First-principles data

[DFT-r2SCAN] MgCN2 in R-3m: formation energy from the elements = -0.75 eV per atom [experimental value: formation enthalpy = -60.3 kcal/mol (298 K)]
[DFT-PBE] KLiPt3Ga4 in P4/mmm: formation energy from the elements = -0.53 eV per atom
[DFT-r2SCAN] Ba2YTaO6 in I4/m: formation energy from the elements = -3.48 eV per atom
[DFT-r2SCAN] zircon-type LuVO4 in I41/amd: formation energy from the elements = -3.25 eV per atom